Compound; Case; Theory; Remark; Impurity segregation energy at its preferred segregation site, relative to its preferred site in bulk ruthenium (negative if bound) [eV]
Ta at the (11-24)[1-100] symmetric tilt boundary in hexagonal close-packed Ru; solute coverage 1.55 atoms/nm²; RPBE; the same calculation in r2SCAN missed its lab check; -0.42